DFT results

D022 Al3Ta (I4/mmm, #139), lanthanum-for-tantalum substitution (La_Ta), substitution level 1/9 by OFR2 -> D(E) averaged from about 0.4 eV below to about 0.4 eV above E_F 0.228 states/eV per atom
La2Pd4Ga3Al (C222), Cu substituting for Pd (site 1 of 3), 1 in 12 by r²SCAN -> D(E) averaged from about 0.4 eV below to about 0.4 eV above E_F 0.630 states/eV per atom
Ga2NiSc6 (P-62m, #189) by GGA-PBEsol -> D(E) averaged from about 0.4 eV below to about 0.4 eV above E_F 1.297 states/eV per atom, spin polarization P close to the Fermi level 5.15 %, largest local spin magnetic moment μ_spin 0.177 μB
Cu6InSi (Pmm2), neutral Cu vacancy (site 3 of 4), 32-atom cell by HSE -> D(E) averaged from about 0.4 eV below to about 0.4 eV above E_F 0.242 states/eV per atom
Mg4Au3Bi (R-3m), neutral B interstitial, 32-atom cell by vdW-DF2 -> D(E) averaged from about 0.4 eV below to about 0.4 eV above E_F 0.289 states/eV per atom
Cr3N8Ti5 (P4mm, #99) by v2-sregTM -> D(E) averaged from about 0.4 eV below to about 0.4 eV above E_F 0.357 states/eV per atom, spin polarization P close to the Fermi level -11.24 %, largest local spin magnetic moment μ_spin 2.430 μB
MgSc2Au4In (R-3m), neutral In vacancy, 32-atom cell by r²SCAN -> D(E) averaged from about 0.4 eV below to about 0.4 eV above E_F 0.476 states/eV per atom
S7SbTa4 (P-6m2, #187), pair in the middle configuration by rVV10 -> D(E) averaged from about 0.4 eV below to about 0.4 eV above E_F 0.603 states/eV per atom, E_int of the pair (< 0 for attraction) 0.081 eV